First-principles data

Task: estimate the r2SCAN+rVV10 result for Pbca-HfO₂ (antipolar orthorhombic polymorph) (in-plane cell vectors of the polar phase's (011) plane scaled by -2% biaxial strain, own orientation of lowest energy).
Answer: average QTAIM atomic charge of Hf 2.73 e and average QTAIM atomic charge of O -1.36 e